DFT results

Within r2SCAN+rVV10 with independent particles and HSE06's gap, at long wavelengths, monoclinic KNbO$_2$F$_2$ (P2$_1$/m) (gap: HSE06, wavelength: 589, thickness: 500) is found to have a long-wave refractive index by independent particles of 1.70 and a long-wave birefringence by independent particles of 0.192.

tetragonal MnFe$_5$Si$_2$ (P4/mmm) was studied in DFT (r2SCAN), where its net moment equals 0.00 μB/atom.

Within r2SCAN+rVV10, trigonal K$_2$Cd$_3$BH$_4$ (P3) is found to have a density of 3.36 g/cm³, an energy above competing phases of 54 meV/atom, a cohesive energy of 2.41 eV/atom and a states at Fermi level of 0.12 per eV per atom.

Within DFT (r2SCAN), K3BaSbTe (P-6m2) is found to have a net moment of 0.00 μB/atom.